The (110) surface of NdCu2In [Fm-3m] (4.7 Å film) was studied in LDA+U, where its magnetization M equals 0.82 μB/atom.
Within PBEsol+U, LaCrCl₆ [Fm3̄m, #225] is found to have a magnetization M of 0.38 μB/atom.
A (100)-oriented surface of Li₂MnTeO₆ [C2, #5] (7.1 Å film) was studied in GGA-PBEsol, where its magnetization M equals 0.30 μB/atom.
A (100)-oriented surface of CoAg₃Cu₂ [C2/m, #12] (16.4 Å film) was studied in r2SCAN meta-GGA, where its magnetization M equals 0.31 μB/atom.
Within r2SCAN meta-GGA, a (001)-oriented surface of orthorhombic perovskite YbVO₃ (7.8 Å film) (remark: 4f moments left out) is found to have a magnetization M of 0.20 μB/atom.
A (010)-oriented surface of MnPt₅Ni₆ [Cmmm, #65] (16.8 Å film) was studied in r2SCAN meta-GGA, where its magnetization M equals 0.91 μB/atom.
Within MS-PBEl, VMn₂Co [Fm3̄m, #225] (remark: doubtful) is found to have a magnetization M of 1.09 μB/atom.
A (010)-oriented surface of CrAu₈Ag₂ [P1̄, #2] (9.8 Å film) was studied in r2SCAN meta-GGA (remark: not the ground state), where its magnetization M equals 0.41 μB/atom.
ZrTiVSe6 [Cm] was studied in HSE03, where its magnetization M equals 0.17 μB/atom.
Within r2SCAN meta-GGA, a (110)-oriented surface of Sc₅CoGa₄ [P4/mmm, #123] (4.5 Å film) is found to have a magnetization M of 0.04 μB/atom.
Within HSE06 hybrid DFT, a (101)-oriented surface of MnRh₂Al₃ [P4/mmm, #123] (11.2 Å film) is found to have a magnetization M of 0.53 μB/atom.
Within HSE06 hybrid DFT, a (112̄0)-oriented surface of Eu₂PBr [R3̄m, #166] (8.4 Å film) is found to have a magnetization M of 3.50 μB/atom.
A (100)-oriented surface of Fe₂Ir₅Ni₂ [C2/m, #12] (10.5 Å film) was studied in HISS (remark: not the ground state), where its magnetization M equals 1.31 μB/atom.
Within MGGAC, PrZnSbO [P4/nmm, #129] is found to have a magnetization M of 0.50 μB/atom.
Cs₂NaUCl₆ [Fm3̄m, #225] was studied in HISS, where its magnetization M equals 0.30 μB/atom.
Within SOGGA, a (010)-oriented surface of chromia [Immm, #71] (3.9 Å film) (remark: not the ground state) is found to have a magnetization M of 1.20 μB/atom.
Within r2SCAN+rVV10, Mo2Br7Cl [Cm] is found to have a magnetization M of 0.20 μB/atom.
Within PBEsol+SOC, Eu2H3Br [P-3m1] is found to have a magnetization M of 2.32 μB/atom.
Within r2SCAN meta-GGA, the (11-20) surface of IrCo7 [R-3m] (3.8 Å film) (remark: doubtful: the cell isn't fully relaxed) is found to have a magnetization M of 1.84 μB/atom.
The (110) surface of FeNiZn2 [P4/mmm] (3.7 Å film) was studied in GGA-PBEsol, where its magnetization M equals 0.58 μB/atom.
Within optB86b-vdW+U+SOC, PrAgSb₂ [P4/nmm, #129] is found to have a magnetization M of 0.49 μB/atom.
A (111)-oriented surface of Ti₆Al₂C [Fm3̄m, #225] (9.4 Å film) was studied in r2SCAN meta-GGA, where its magnetization M equals 0.57 μB/atom.
BaOsF₆ [R3̄, #148] was studied in r2SCAN+D3(BJ)-ATM, where its magnetization M equals 0.25 μB/atom.
A (112̄0)-oriented surface of PbMn₂O₆ [P3̄1m, #162] (7.4 Å film) was studied in DFT-LDA (remark: not the ground state), where its magnetization M equals 0.40 μB/atom.